rev-vdW-DF2 gives a sheet of As5P in Aem2 (1 layer) an electron effective mass m* of 0.30 mₑ.
MGGAC gives K2Al2SeSTe2 in C2 an electron effective mass m* of 0.41 mₑ.
revTPSS gives Bi1 Ge2 O7 Sb1 in #5 an electron effective mass m* of 0.52 mₑ.
HSE12s gives Br2 Li4 N1 Na1 in #166 an electron effective mass m* of 0.35 mₑ.
DFT-r2SCAN gives Ag1 Al5 Se8 in #111 an electron effective mass m* of 0.23 mₑ.
optB88-vdW predicts that S6 Se1 Te1 W4 in #6 (remark: doubtful) has an electron effective mass m* of 0.69 mₑ.
DFT-PBEsol predicts that tetragonal Ru2Si3 in P-4c2 has an electron effective mass m* of 1.36 mₑ. Experiment gives Ru2Si3 (orthorhombic, Pbcn) an electron mass of 3.9 m_e (Hall mobility and Seebeck).
DFT-HSE06 gives Al2 Se1 Si1 in #122 an electron effective mass m* of 0.35 mₑ.
r²SCAN+SOC gives Al1 Cu2 In1 Te4 in #121 (remark: doubtful) an electron effective mass m* of 0.09 mₑ.
DFT-PBEsol gives O4 Pt1 Ti1 in #109 an electron effective mass m* of 0.95 mₑ.
DFT-HSE06 predicts that Ni1 Rb2 Sb2 in #63 has an electron effective mass m* of 0.28 mₑ.
DFT (LDA) gives Ga1 O4 Ta1 in #109 an electron effective mass m* of 0.81 mₑ.
HSE06+D3(BJ) gives Hf5S8Se2 in C2/m (remark: doubtful) an electron effective mass m* of 0.59 mₑ.
TM gives S2 Y1 in #14 (remark: doubtful: the gap is so narrow that the bands may be inverted) an electron effective mass m* of 0.37 mₑ.
HLE17 gives Hf1 S4 Sn1 in #15 an electron effective mass m* of 0.75 mₑ.
DFT-PBEsol gives Al2 Cu4 Ga1 In1 S8 in #38 an electron effective mass m* of 0.16 mₑ.